Simulation summary

[GW (G₀W₀@r2SCAN)] C₄H₃F₂N (#61), under 1 GPa pressure: theoretical band gap Eg = 6.0 eV
[DFT (r2SCAN)] Cd₄PbTe₅ (#139) (remark: doubtful): electronic DOS in a window of about ±0.2 eV centered on the Fermi energy = 0.327 states/eV per atom